AlLiH4 (space group Cmm2), neutral missing H atom (site 1 of 2), under +0.75% of biaxial strain in the (110) plane, 48-atom cell by vdW-DF => total spin magnetic moment of the cell 1 Bohr magnetons, largest on-site spin moment 0.237 Bohr magnetons
Ru, (0001) facet, 6.4 Å film by r2SCAN+SOC => work function φ 4.98 eV [expt.: work function 5.4 eV (hcp, single crystal, (0001) face)]
NiPt2Fe (space group P4/mmm), (110) facet, 5.8 Å film by GGA-PBE => average nearest-neighbour interatomic distance 2.626 Å, slab thickness between the outermost nuclei 3.769 Å, shortest interatomic distance 2.608 Å
ZrSnGeSiO8 (space group P-1) by r²SCAN => V/N 10.4 Å³/atom
Ag2Pd (space group Immm), (001) facet, 17.3 Å film by GGA-PBE => work function φ 4.40 eV
CaBeTiPb2 (space group P4/nmm), (100) surface, 6.7 Å film by GGA-PBE => net magnetization 0.07 μ_B/atom
CuPt-ordered GaInSb2, (11-20) facet, 8.9 Å film by GGA-PBEsol => calculated energy band gap 0.65 eV [expt.: bulk Ga0.5In0.5Sb (alloy, F-43m): band gap 0.34 eV]
PtSnS4 (space group C2/m), free-standing 2D crystal, 1 layer by HSE06@PBE => VBM depth below vacuum 6.70 eV
Ti2SrBaO6 (space group R3m), F substitutional on O (6-fold site), 16.7% F by GGA-PBE => cell parameter a 5.725 Å, c-axis lattice parameter 13.93 Å, mean distance between the dopant and the closest atom 2.195 Å, atomic volume change ΔΩ/Ω0 1.055 %
beta-MoB, (001) facet, 7.7 Å film by PW91 (remark: doubtful: it includes the strain energy of another functional's geometry) => γ_surf 3.50 J m-2
GaSc5N6 (space group P-3m1), Hf substitutional on Sc (site 3 of 3), 1 in 20 by PET-OMat-S (machine-learned potential) => energy of substitution -0.51 eV
AuCa3 (space group Pnma), (010) facet, 9.7 Å film by GGA-PBEsol => electronic DOS in a window of about ±0.2 eV centered on the Fermi energy 0.905 states/eV per atom
HfZrO4 (space group Pc), (010) surface, 10.5 Å film by GGA-PBE (remark: doubtful: the cells may differ in a second way, such as a distortion that only some of them made, so their differences needn't come from the stated change) => calculated energy band gap 3.99 eV
Ga3Al3P4Sb2 (space group Pmm2), As substituting for Sb (next to 4 Ga), 1 in 4 by HSE06@PBE => calculated widest band gap in the vicinity of the Fermi level 1.432 eV, calculated energy gap between occupied and unoccupied states 1.432 eV
HgCd4S5 (space group R3m) by Stillinger-Weber (force field) => minimum optical phonon frequency ω_min at the Γ point (imaginary modes negative) 44.42 1/cm
Ag3Ni (space group Pm-3m) by rSCAN (remark: doubtful: it includes the strain energy of another functional's geometry) => formation enthalpy 0.22 eV per atom
Sb2S3 (space group C2/m), sheet, 2 layers by HSE06@PBE => calculated energy band gap 1.69 eV [expt.: bulk Sb2S3 (orthorhombic, Pnma): band gap 1.7 eV (300 K)]
Sn2S3Se (space group P3m1), Bi substitutional on Se, 1 in 4 by r²SCAN (remark: doubtful: it includes the strain energy of another functional's geometry) => energy of substitution 1.77 eV
NiPdGeSi (space group Pmn21), (100) facet, 3.4 Å film by PET-OMat-S (machine-learned potential) => γ_surf 1.07 J m-2
In6Se5S (space group Cm), free-standing 2D crystal, 2 layers by r²SCAN (remark: doubtful) => VBM depth below vacuum 6.00 eV
zinc-blende InN, (110) facet, 10.6 Å film by LDA (VWN) (remark: doubtful: it includes the strain energy of another functional's geometry) => γ_surf 1.60 J m-2
cubic AlP, (110) facet, 7.8 Å film by DFT-LDA => EA 4.60 eV
rhombohedral Bi2Se3 by PBEsol+D3(BJ) => formation enthalpy -0.42 eV per atom [expt.: formation enthalpy -140.2 kJ/mol]
HfTa2Nb2C5 (space group Cm), neutral C vacancy (site 5 of 5), 30-atom cell by r²SCAN => electronic DOS in a window of about ±0.4 eV centered on the Fermi energy 0.330 states/eV per atom
zircon-type ScPO4 (space group I41/amd), Si substitutional on P, 1 in 6 by GGA-PBEsol (remark: doubtful: the moment doesn't fit the electron count, so bands are partly filled on this k-mesh) => total spin magnetic moment of the cell 0.776 Bohr magnetons, largest on-site spin moment 0.101 Bohr magnetons
ZnGeBr6 (space group R3), free-standing 2D crystal, 1 layer by HSE06@PBE => calculated smallest valence-to-conduction band gap at the same k-point 2.493 eV
BiPb (space group Fm-3m), (001) facet, 12.8 Å film by RPBE => work function φ 3.56 eV
HfSSe (space group P3m1), free-standing 2D crystal, 2 layers by PBE+rVV10L => EA 5.09 eV
K6Cl5Br (space group P2/m), (110) facet, 3.9 Å film by GGA-PBE => EA 1.81 eV
CoWP (space group Pnma), (001) surface, 13.5 Å film by GGA-PBE => work function φ 4.34 eV
rutile HfO2 (space group P42/mnm), (001) surface, 9.6 Å film by RPBE (remark: doubtful: it includes the strain energy of another functional's geometry) => γ_surf 1.55 J m-2
CdO (space group Fm-3m), (001) surface, 7.1 Å film by GGA-PBEsol (remark: doubtful) => work function φ 4.98 eV